SrAm2P2O8 (No. 166); r2SCAN; electric field gradient (EFG) Vzz at strontium nuclei: -10.2 ×10²¹ V/m²; ηQ(Sr): 0.00; abs(CQ) for Sr: 75.1 MHz; highest NQR transition frequency for Sr: 12.5 MHz; electric field gradient (EFG) Vzz at phosphorus nuclei: -1.03 ×10²¹ V/m²; ηQ(P): 0.00
CaYPd2 (P4/mmm); r2SCAN; ρλ along the worst axis: 13.0 ×10⁻¹⁶ Ω m²
LiBe2AsH2 (P21/m); r2SCAN; ΔE(VB1–VB2): 0.11 eV
In3Sr (No. 59); r2SCAN; shortest In–In distance: 3.10 angstrom; shortest Sr–In bond length: 3.47 angstrom
Bi2LaSrS6 (No. 14); r2SCAN+rVV10 shifted to the HSE06 gap; RI (long-wavelength limit): 2.99; electronic dielectric constant: 8.93; index of refraction at 589 nm: 3.45; Δn (long-wavelength limit): 0.311; birefringence Δn at 589 nm: 0.591; threshold energy for direct absorption of 1 per micrometer: 1.94 eV
AuSbS2 (No. 166); r2SCAN+rVV10; formation energy: -0.08 eV per atom
ordered CaSe0.25S0.75 (No. 123); r2SCAN; electron band mass: 0.43 m_0
La3Co4Ge4 (I-43m); r2SCAN; average La Bader charge: 1.38 e; average Co Bader charge: -0.27 e; average Ge Bader charge: -0.77 e
Ag4Y3La (No. 123); r2SCAN; DOS at the Fermi level: 0.64 per eV per atom
Ti2IrPtCu2In2 (P-4m2); r2SCAN; average Ti Bader charge: 1.48 e; average Ir Bader charge: -1.73 e; average Pt Bader charge: -1.63 e; average Cu Bader charge: -0.24 e; average In Bader charge: 0.45 e
Sr2MgPt3Si4 (P-4m2); r2SCAN; interband imaginary permittivity ε″ at 3 eV: 5.7; interband imaginary permittivity ε″ at 5 eV: 7.1
Y2H2S (No. 164); r2SCAN; mean Bader basin volume V_Bader of Y: 15.9 Å3; mean Bader basin volume V_Bader of H: 9.9 Å3; mean Bader basin volume V_Bader of S: 25.7 Å3
Ag4Mg8Ba (No. 139); r2SCAN; formation energy: -0.14 eV per atom
FeMgF5 (No. 14); r2SCAN+U; hole effective mass along the a axis: 11 m_0; hole effective mass along b: 15 m_0
C14H12Br2N8O4Pd (P-1); r2SCAN+rVV10; computed bandgap energy: 1.46 eV
NbNd2KO6 (No. 12); r2SCAN; electric field gradient (EFG) Vzz at potassium nuclei: 2.27 ×10²¹ V/m²; ηQ(K): 0.59; abs(CQ) for K: 3.30 MHz; highest NQR transition frequency for K: 1.74 MHz; electric field gradient (EFG) Vzz at niobium nuclei: 8.94 ×10²¹ V/m²; ηQ(Nb): 0.05
NbYAsO (No. 129); r2SCAN; electron occupation of the 4d subshell per yttrium atom: 1.4; DOS-weighted average of E − EF over occupied Y 4d states: -4.12 eV; electron occupation of the 4d subshell per niobium atom: 4.3; DOS-weighted average of E − EF over occupied Nb 4d states: -1.95 eV; electron occupation of the 4s subshell per arsenic atom: 1.6; DOS-weighted average of E − EF over occupied As 4s states: -10.94 eV
PdIrSb (No. 11); r2SCAN; ε1 at 633 nm: 7.4; dielectric loss factor ε″ at 633 nm wavelength: 27
NbGaS2 (No. 187); r2SCAN; average Ga Bader charge: 0.37 e; average Nb Bader charge: 1.56 e; average S Bader charge: -0.97 e
NiCuTl2F6 (No. 123); r2SCAN+U shifted to the HSE06 gap; computed excess of the optical onset over the energy gap: 0.02 eV; threshold energy for direct absorption of 10 per micrometer: 3.07 eV; direct optical absorption coefficient α at λ = 589 nm: 0.00 per μm; ideal solar conversion efficiency of a 0.5 micron thick PV cell without phonon-assisted absorption: 16.1 %
Sr4MgSb3O12 (Im-3m); r2SCAN; K0: 144 GPa
PdFe4Cr (No. 216); r2SCAN; interband imaginary permittivity ε″ at 3 eV: 16; interband imaginary permittivity ε″ at 5 eV: 8.0
C12H8N4O14Pr2 (No. 15); r2SCAN+rVV10 (remark: 4f levels left out); ∂Eg/∂p: -130 meV/GPa; computed ∂Eg/∂(ln V): 3.10 eV; computed aV (lowest direct gap): 3.10 eV; bulk modulus −V(∂P/∂V): 23.8 GPa
CuCoZrSc (No. 216); r2SCAN; interband imaginary permittivity ε″ at 0.5 eV: 65; interband imaginary permittivity ε″ at 0.75 eV: 35; interband imaginary permittivity ε″ at 1 eV: 22; interband imaginary permittivity ε″ at 1.25 eV: 15; interband imaginary permittivity ε″ at 1.5 eV: 15; interband imaginary permittivity ε″ at 2 eV: 16
C18H16CdN14O2 (P-1); r2SCAN+rVV10; hole mass along an axis tilted 11° from [110]: 3.4 m_0; hole effective mass at 3 degrees from the crystallographic c direction: 12 m_0
BaAu2SnS4 (I222); r2SCAN+rVV10; shortest Au–S bond length: 2.33 angstrom; shortest Sn–S bond length: 2.43 angstrom; shortest Ba–S bond length: 3.27 angstrom
AlCuCaSi2 (No. 119); r2SCAN; unscreened plasma frequency: 3.61 eV; square root of the mean-square Fermi velocity: 6.07 ×10⁵ m/s; ρ·λ: 24.9 ×10⁻¹⁶ Ω m²; min. plasma freq.: 3.24 eV; plasma frequency along the direction where it is highest: 3.78 eV; ρλ product along the best axis: 24.0 ×10⁻¹⁶ Ω m²
PuPdCd2O6 (No. 12); r2SCAN; E above hull: 84 meV atom⁻¹; atomization energy per atom: 4.33 eV per atom; density ρ: 8.01 g cm⁻³; formation energy with SOC: -1.722 eV per atom
RuCa2F8 (No. 12); r2SCAN; shortest Ru–F bond length: 1.86 angstrom; shortest Ca–F bond length: 2.24 angstrom
Ir2MnNa2S6 (No. 12); r2SCAN; energy separation to the next valence band of the same spin: 0.01 eV
Ti2Nb4C3S3 (C2/c); r2SCAN; ρλ along the worst axis: 33.1 ×10⁻¹⁶ Ω m²
Mg4La3Sr (No. 47); r2SCAN; computed bandgap energy: 0.00 eV